formula; space group; case; functional; remark; result
ordered Sn0.375Si0.625; P-4m2, No. 115; -; LDA; -; atomic volume 24 A^3/atom
ordered Mg0.5Zn0.5O; P3m1, No. 156; +3% [0001] uniaxial strain; PET-OMAD-S (machine-learned potential); -; atomic volume 12 A^3/atom
PtCu3; Pm-3m; at 3 GPa; PBEsol; -; "longitudinal sound velocity vl (polycrystalline) 4.769 km/s; polycrystalline transverse sound velocity 2.233 km/s; Debye temperature ΘD from the average sound velocity 325.4 K"
NaSbF6; Fm-3m, No. 225; 2.5 GPa; PBEsol; -; Poisson's ratio from the Hill-averaged bulk and shear moduli 0.360
CaNi2Si2; I4/mmm, No. 139; -; PBEsol; -; "D(E) averaged from about 0.2 eV below to about 0.2 eV above EF 0.575 states/eV per atom; direction-averaged ωp 5.451 eV; intraband plasma frequency ωp (E ∥ ab) 5.462 eV; intraband plasma energy for polarisation parallel to the c axis 5.429 eV; ρ0λ averaged over transport directions 9.300 10⁻¹⁶ Ω m²; in-plane ρ0 × λ (⊥ c) 8.636 10⁻¹⁶ Ω m²"
ordered Hf0.5Zr0.5VN2; Cmmm, No. 65; -; PET-OMat-S (machine-learned potential); not the ground state; lowest zone-center optical phonon frequency (negative if imaginary) -120.8 cm^-1
TiSi2C3; I-4m2, No. 119; -; PBEsol; -; "cell parameter a 3.144 Å; unit-cell parameter c 13.58 Å; volumetric mass density 3.465 g/cm^3; ⟨dNN⟩ 1.914 Å; distance from silicon to the closest atom in its first coordination shell 1.890 Å; distance from silicon to the furthest atom in its first coordination sphere 1.912 Å"
BGaP2; P-4m2, No. 115; -; PBEsol; -; atomic volume 15 A^3/atom